Calculated properties

Within GGA-PBEsol, a neutral calcium-on-strontium antisite in intermetallic SrCa2Ir [Cmcm, No. 63] (pure-element reservoirs, 24-atom supercell) is found to have a defect formation enthalpy ΔHf of -0.09 eV.
Within optB88-vdW, a neutral germanium-on-silicon antisite (site 1 of 8) in Ge5Si8Sn [R3m, No. 160] (pure-element reservoirs, 42-atom supercell) (remark: doubtful: it includes the strain energy of another functional's geometry) is found to have a defect formation enthalpy ΔHf of 0.01 eV.